Simulation summary

Crystal & Symmetry & Functional & Nearest neighbours (Ag–Te) [Å] & Nearest neighbours (Cm–Te) [Å] & Nearest neighbours (Ba–Te) [Å] \\
\hline
BaAgCmTe₃ & Cmcm, #63 & r2SCAN+rVV10 & 2.79 & 3.12 & 3.46 \\